| Crystal | Symmetry | Theory | Net moment [μB per atom] |
|---|---|---|---|
| WC-type vanadium mononitride | P-6m2, No. 187 | DFT (PBE) | 0.00 |
| FeCsO2 | P41212, No. 92 | r2SCAN meta-GGA | 0.00 |